Simulation summary

compound & space group & functional & remark & result \\
\hline
LiNi$_2$O$_4$ & Imma, orthorhombic & DFT-HSE06 & without scattering by spins & a-axis lattice thermal conductivity at 300 K (BTE, HSE06) 28.00 W m⁻¹ K⁻¹; lattice contribution to the thermal conductivity along b at 300 K (Boltzmann transport, HSE06 hybrid functional) 34.13 W m⁻¹ K⁻¹; lattice thermal conductivity along the c axis at 300 K (BTE, HSE06) 26.95 W m⁻¹ K⁻¹; average isotopically pure lattice thermal conductivity at 300 K (BTE, HSE06) 30.71 W m⁻¹ K⁻¹; HSE06 BTE lattice thermal conductivity κ$_L$ in the best-conducting direction at 300 K 34.13 W m⁻¹ K⁻¹ \\
Cd$_4$BeS$_5$ & I-4, tetragonal & DFT-HSE06 & - & a-axis lattice thermal conductivity at 300 K (BTE, HSE06) 7.04 W m⁻¹ K⁻¹; lattice contribution to the thermal conductivity along b at 300 K (Boltzmann transport, HSE06 hybrid functional) 7.04 W m⁻¹ K⁻¹; lattice thermal conductivity along the c axis at 300 K (BTE, HSE06) 5.95 W m⁻¹ K⁻¹; HSE06 BTE mean free path Λ$_{50}$ at 50% thermal conductivity accumulation at 300 K 208.3 nm; average isotopically pure lattice thermal conductivity at 300 K (BTE, HSE06) 6.84 W m⁻¹ K⁻¹; 4-phonon scattering normalised by total scattering for heat-transporting modes at 300 K (phonon Boltzmann equation, HSE06 hybrid DFT) 12.5 % \\
tetragonal BiAl2S4 & P4/nnc & DFT-HSE06 & - & a-axis lattice thermal conductivity at 300 K (BTE, HSE06) 3.78 W m⁻¹ K⁻¹; lattice contribution to the thermal conductivity along b at 300 K (Boltzmann transport, HSE06 hybrid functional) 3.78 W m⁻¹ K⁻¹; lattice thermal conductivity along the c axis at 300 K (BTE, HSE06) 7.43 W m⁻¹ K⁻¹; HSE06 BTE mean free path Λ$_{50}$ at 50% thermal conductivity accumulation at 300 K 61.6 nm; average isotopically pure lattice thermal conductivity at 300 K (BTE, HSE06) 5.03 W m⁻¹ K⁻¹; 4-phonon scattering normalised by total scattering for heat-transporting modes at 300 K (phonon Boltzmann equation, HSE06 hybrid DFT) 7.8 % \\
ilmenite-type ZnSnO3 & R-3 & DFT-HSE06 & - & a-axis lattice thermal conductivity at 300 K (BTE, HSE06) 6.88 W m⁻¹ K⁻¹; lattice contribution to the thermal conductivity along b at 300 K (Boltzmann transport, HSE06 hybrid functional) 6.88 W m⁻¹ K⁻¹; lattice thermal conductivity along the c axis at 300 K (BTE, HSE06) 4.75 W m⁻¹ K⁻¹; HSE06 BTE mean free path Λ$_{50}$ at 50% thermal conductivity accumulation at 300 K 34.2 nm; average isotopically pure lattice thermal conductivity at 300 K (BTE, HSE06) 6.24 W m⁻¹ K⁻¹; 4-phonon scattering normalised by total scattering for heat-transporting modes at 300 K (phonon Boltzmann equation, HSE06 hybrid DFT) 15.9 % \\
Zn2GeS4 & I-42m & DFT-HSE06 & - & a-axis lattice thermal conductivity at 300 K (BTE, HSE06) 10.48 W m⁻¹ K⁻¹; lattice contribution to the thermal conductivity along b at 300 K (Boltzmann transport, HSE06 hybrid functional) 10.48 W m⁻¹ K⁻¹; lattice thermal conductivity along the c axis at 300 K (BTE, HSE06) 17.04 W m⁻¹ K⁻¹; HSE06 BTE mean free path Λ$_{50}$ at 50% thermal conductivity accumulation at 300 K 169.9 nm; average isotopically pure lattice thermal conductivity at 300 K (BTE, HSE06) 13.23 W m⁻¹ K⁻¹; 4-phonon scattering normalised by total scattering for heat-transporting modes at 300 K (phonon Boltzmann equation, HSE06 hybrid DFT) 10.5 % \\
MgSn(BO3)2 & R-3 & DFT-HSE06 & - & a-axis lattice thermal conductivity at 300 K (BTE, HSE06) 15.94 W m⁻¹ K⁻¹; lattice contribution to the thermal conductivity along b at 300 K (Boltzmann transport, HSE06 hybrid functional) 15.94 W m⁻¹ K⁻¹; lattice thermal conductivity along the c axis at 300 K (BTE, HSE06) 10.73 W m⁻¹ K⁻¹; HSE06 BTE mean free path Λ$_{50}$ at 50% thermal conductivity accumulation at 300 K 51.5 nm; average isotopically pure lattice thermal conductivity at 300 K (BTE, HSE06) 14.85 W m⁻¹ K⁻¹; 4-phonon scattering normalised by total scattering for heat-transporting modes at 300 K (phonon Boltzmann equation, HSE06 hybrid DFT) 3.2 % \\
NaLaSe$_2$ & R-3m, rhombohedral & DFT-HSE06 & - & a-axis lattice thermal conductivity at 300 K (BTE, HSE06) 3.51 W m⁻¹ K⁻¹; lattice contribution to the thermal conductivity along b at 300 K (Boltzmann transport, HSE06 hybrid functional) 3.51 W m⁻¹ K⁻¹; lattice thermal conductivity along the c axis at 300 K (BTE, HSE06) 1.15 W m⁻¹ K⁻¹; HSE06 BTE mean free path Λ$_{50}$ at 50% thermal conductivity accumulation at 300 K 16.4 nm; average isotopically pure lattice thermal conductivity at 300 K (BTE, HSE06) 2.75 W m⁻¹ K⁻¹; 4-phonon scattering normalised by total scattering for heat-transporting modes at 300 K (phonon Boltzmann equation, HSE06 hybrid DFT) 14.9 % \\
SrZn2O3 & Immm & DFT-HSE06 & - & a-axis lattice thermal conductivity at 300 K (BTE, HSE06) 4.04 W m⁻¹ K⁻¹; lattice contribution to the thermal conductivity along b at 300 K (Boltzmann transport, HSE06 hybrid functional) 4.33 W m⁻¹ K⁻¹; lattice thermal conductivity along the c axis at 300 K (BTE, HSE06) 3.64 W m⁻¹ K⁻¹; HSE06 BTE mean free path Λ$_{50}$ at 50% thermal conductivity accumulation at 300 K 12.4 nm; average isotopically pure lattice thermal conductivity at 300 K (BTE, HSE06) 4.02 W m⁻¹ K⁻¹; 4-phonon scattering normalised by total scattering for heat-transporting modes at 300 K (phonon Boltzmann equation, HSE06 hybrid DFT) 12.7 % \\
Ca$_4$SbAsO & I4mm, tetragonal & DFT-HSE06 & - & a-axis lattice thermal conductivity at 300 K (BTE, HSE06) 3.95 W m⁻¹ K⁻¹; lattice contribution to the thermal conductivity along b at 300 K (Boltzmann transport, HSE06 hybrid functional) 3.95 W m⁻¹ K⁻¹; lattice thermal conductivity along the c axis at 300 K (BTE, HSE06) 2.59 W m⁻¹ K⁻¹; HSE06 BTE mean free path Λ$_{50}$ at 50% thermal conductivity accumulation at 300 K 31.5 nm; average isotopically pure lattice thermal conductivity at 300 K (BTE, HSE06) 3.52 W m⁻¹ K⁻¹; 4-phonon scattering normalised by total scattering for heat-transporting modes at 300 K (phonon Boltzmann equation, HSE06 hybrid DFT) 9.4 % \\
chalcopyrite MgSnP$_2$ & - & DFT-HSE06 & - & a-axis lattice thermal conductivity at 300 K (BTE, HSE06) 19.16 W m⁻¹ K⁻¹; lattice contribution to the thermal conductivity along b at 300 K (Boltzmann transport, HSE06 hybrid functional) 19.16 W m⁻¹ K⁻¹; lattice thermal conductivity along the c axis at 300 K (BTE, HSE06) 22.42 W m⁻¹ K⁻¹; HSE06 BTE mean free path Λ$_{50}$ at 50% thermal conductivity accumulation at 300 K 267.8 nm; average isotopically pure lattice thermal conductivity at 300 K (BTE, HSE06) 21.48 W m⁻¹ K⁻¹; 4-phonon scattering normalised by total scattering for heat-transporting modes at 300 K (phonon Boltzmann equation, HSE06 hybrid DFT) 7.5 % \\
Ge2Se3 & R-3m & HSE06+D3 & without scattering by electrons; metallic, and in good metals electrons carry most of the heat; the lattice part leaves out scattering by electrons, so may be too high & a-axis lattice thermal conductivity at 300 K (BTE, HSE06) 4.39 W m⁻¹ K⁻¹; lattice contribution to the thermal conductivity along b at 300 K (Boltzmann transport, HSE06 hybrid functional) 4.39 W m⁻¹ K⁻¹; lattice thermal conductivity along the c axis at 300 K (BTE, HSE06) 0.95 W m⁻¹ K⁻¹; HSE06 BTE lattice thermal conductivity κ$_L$ in the best-conducting direction at 300 K 4.39 W m⁻¹ K⁻¹; average isotopically pure lattice thermal conductivity at 300 K (BTE, HSE06) 3.30 W m⁻¹ K⁻¹ \\
YWN$_3$ & C2/c, monoclinic & DFT-HSE06 & - & a-axis lattice thermal conductivity at 300 K (BTE, HSE06) 6.76 W m⁻¹ K⁻¹; lattice contribution to the thermal conductivity along b at 300 K (Boltzmann transport, HSE06 hybrid functional) 5.66 W m⁻¹ K⁻¹; lattice thermal conductivity along the c axis at 300 K (BTE, HSE06) 10.82 W m⁻¹ K⁻¹; HSE06 BTE mean free path Λ$_{50}$ at 50% thermal conductivity accumulation at 300 K 52.1 nm; average isotopically pure lattice thermal conductivity at 300 K (BTE, HSE06) 7.77 W m⁻¹ K⁻¹; 4-phonon scattering normalised by total scattering for heat-transporting modes at 300 K (phonon Boltzmann equation, HSE06 hybrid DFT) 4.0 % \\
double perovskite Ba2ScNbO6 & Fm-3m & DFT-HSE06 & - & a-axis lattice thermal conductivity at 300 K (BTE, HSE06) 6.60 W m⁻¹ K⁻¹; lattice contribution to the thermal conductivity along b at 300 K (Boltzmann transport, HSE06 hybrid functional) 6.60 W m⁻¹ K⁻¹; lattice thermal conductivity along the c axis at 300 K (BTE, HSE06) 6.60 W m⁻¹ K⁻¹; HSE06 BTE mean free path Λ$_{50}$ at 50% thermal conductivity accumulation at 300 K 13.9 nm; average isotopically pure lattice thermal conductivity at 300 K (BTE, HSE06) 6.62 W m⁻¹ K⁻¹; 4-phonon scattering normalised by total scattering for heat-transporting modes at 300 K (phonon Boltzmann equation, HSE06 hybrid DFT) 8.8 % \\
LaAuO2 & R-3m & DFT-HSE06 & - & a-axis lattice thermal conductivity at 300 K (BTE, HSE06) 8.02 W m⁻¹ K⁻¹; lattice contribution to the thermal conductivity along b at 300 K (Boltzmann transport, HSE06 hybrid functional) 8.02 W m⁻¹ K⁻¹; lattice thermal conductivity along the c axis at 300 K (BTE, HSE06) 11.58 W m⁻¹ K⁻¹; HSE06 BTE mean free path Λ$_{50}$ at 50% thermal conductivity accumulation at 300 K 61.5 nm; average isotopically pure lattice thermal conductivity at 300 K (BTE, HSE06) 9.21 W m⁻¹ K⁻¹; 4-phonon scattering normalised by total scattering for heat-transporting modes at 300 K (phonon Boltzmann equation, HSE06 hybrid DFT) 15.5 % \\
CuCo$_4$InSe$_8$ & F-43m, cubic & DFT-HSE06 & - & a-axis lattice thermal conductivity at 300 K (BTE, HSE06) 9.60 W m⁻¹ K⁻¹; lattice contribution to the thermal conductivity along b at 300 K (Boltzmann transport, HSE06 hybrid functional) 9.60 W m⁻¹ K⁻¹; lattice thermal conductivity along the c axis at 300 K (BTE, HSE06) 9.60 W m⁻¹ K⁻¹; HSE06 BTE mean free path Λ$_{50}$ at 50% thermal conductivity accumulation at 300 K 118.2 nm; average isotopically pure lattice thermal conductivity at 300 K (BTE, HSE06) 9.74 W m⁻¹ K⁻¹; 4-phonon scattering normalised by total scattering for heat-transporting modes at 300 K (phonon Boltzmann equation, HSE06 hybrid DFT) 5.1 % \\
Be$_2$Ge$_2$AsP$_3$ & C2, monoclinic & DFT-HSE06 & - & a-axis lattice thermal conductivity at 300 K (BTE, HSE06) 58.69 W m⁻¹ K⁻¹; lattice contribution to the thermal conductivity along b at 300 K (Boltzmann transport, HSE06 hybrid functional) 53.24 W m⁻¹ K⁻¹; lattice thermal conductivity along the c axis at 300 K (BTE, HSE06) 54.93 W m⁻¹ K⁻¹; HSE06 BTE mean free path Λ$_{50}$ at 50% thermal conductivity accumulation at 300 K 506.0 nm; average isotopically pure lattice thermal conductivity at 300 K (BTE, HSE06) 62.81 W m⁻¹ K⁻¹; 4-phonon scattering normalised by total scattering for heat-transporting modes at 300 K (phonon Boltzmann equation, HSE06 hybrid DFT) 4.8 % \\